Compound; System; Method; Remark; Nuclear quadrupole coupling constant C_Q of ¹⁷O [MHz]
amorphous InGaZnO4 of low density (5.24 g/cm³); "O atom (bonded to 3 In and 1 Zn; 3.27 Å from the defect) at an O vacancy holding two H (charge 0; as two H on metals; the missing O was bonded to 2 In and 1 Ga; nearest metals Ga at 1.8 Å, In at 2.3 Å, In at 2.4 Å, Ga at 3.2 Å and Ga at 3.4 Å)"; HSE06 on r2SCAN geometries; "such values missed their lab check; a learned potential made the glass; the sign means little, as η is near 1"; -2.58